Computed values

When Mn2BeS2Se (space group No. 156) (on the lattice of BeZn2S2Se) is calculated with GGA-PBE, the mean distance to the nearest neighbour is 2.247 Å and the mean distance from the Mn site to its 4 nearest neighbours is 2.399 Å. We ran LDA on Hf2SrPbO6 (space group No. 225) (remark: doubtful) and found that its hole mass (harmonic mean over directions) is 1.431 m_e. When a 2D sheet of FeCrBr6 (+1.6% biaxial strain in its plane) is calculated with revPBE (remark: not the ground state), the net magnetic moment is 1.00 μB/atom. When Hf2NTe (space group No. 25) is calculated with LDA, the density of states within about 0.2 eV of the Fermi level is 0.496 states/eV per atom and the mean Fermi velocity is 3.681 10⁵ m/s. When BiCoTi (space group No. 216) (on the lattice of ZrCoBi) is calculated with r²SCAN (remark: doubtful), the theoretical band gap is 0.48 eV. We ran r2SCAN+rVV10 on VWSi2 (space group No. 25) (+2.4% biaxial strain in the (010) plane) and found that its volume is 14.1 Å³/atom. When Pb2KPI2 (space group No. 187) (at 2 GPa) is calculated with GGA-PBEsol, the volume is 31.6 Å³/atom. We ran GGA-PBEsol on NiHI (space group No. 194) (on the lattice of VHI) and found that its net magnetic moment is 0.00 μB/atom.